Computed values

compound & case & method & remark & vacancy binding energy, E$_{b}$, with a neighbouring W vacancy (positive if attractive) [eV] \\
\hline
amorphous W$_{36}$Si$_{14}$N$_{50}$ with one W atom replaced by Re & site-averaged & RPBE on r2SCAN geometries & not checked against measurements; a learned potential made the glass; sites were chosen for an easy hop of the host's atom & -0.47 \\